[r2SCAN+rVV10] C6H15N3O7 (C2/c): effective electron mass at 11° to the c direction = 27 m₀, me*[010] = 36 m₀
[r2SCAN+U] WMgLiF6 (P-31c): in-plane (ab) electron effective mass = 0.61 m₀, c-axis electron effective mass = 0.67 m₀
[r2SCAN] BaMgH3F (Cmcm): c-axis electron effective mass = 0.30 m₀, me*[100] = 0.54 m₀, me*[010] = 0.79 m₀
[r2SCAN+rVV10] InCdYCl6 (P-31c): in-plane (ab) electron effective mass = 0.64 m₀, c-axis electron effective mass = 1.3 m₀